Simulation summary

InB4N5 in #44 by DFT (PBEsol) -> mh* (harmonic average over directions) 1.010 mₑ, polycrystalline shear modulus in the Voigt-Reuss-Hill approximation 216.5 GPa, E_VRH 524.9 GPa, Poisson's ratio νH in the Hill approximation 0.212, longitudinal sound speed in the polycrystalline material 10.69 km/s
zinc nickel vanadium oxide (Zn5NiV4O16) in #12 by DFT (PBEsol) -> mh* (harmonic average over directions) 4.379 mₑ, polycrystalline shear modulus in the Voigt-Reuss-Hill approximation 52.87 GPa, E_VRH 139.8 GPa, highest phonon frequency at q = 0 for the cell used in the calculation 871.6 1/cm, maximum site-projected spin moment 1.492 Bohr magnetons, excess enthalpy over a mechanical mixture of Cmce Zn3V2O8 and Cmce Ni3V2O8 2.180 meV atom⁻¹
sodium zinc arsenide (Na4ZnAs2) in #166 by WC -> mh* (harmonic average over directions) 0.667 mₑ
CsLi2TeCl in I4mm by DFT (r2SCAN) (remark: doubtful) -> mh* (harmonic average over directions) 1.189 mₑ
Cs2RbKCl2F2 in #10 by optPBE-vdW (remark: doubtful) -> mh* (harmonic average over directions) 4.633 mₑ
CdMgZnSSe2 in Cc by WC -> mh* (harmonic average over directions) 0.371 mₑ, excess enthalpy over a mechanical mixture of Imm2 CdZn2SSe2 and Imm2 CdMg2SSe2 -0.053 meV atom⁻¹
Ti4Ni4In2SbP in #82 by DFT (r2SCAN) -> mh* (harmonic average over directions) 0.927 mₑ
GaSb2BP4 in #6 by rev-vdW-DF2 -> mh* (harmonic average over directions) 0.432 mₑ